{"formula": "BaIn₃Bi₂", "sg": "No. 12", "xc": "r2SCAN+rVV10", "volume [Å³ per atom]": 32.3}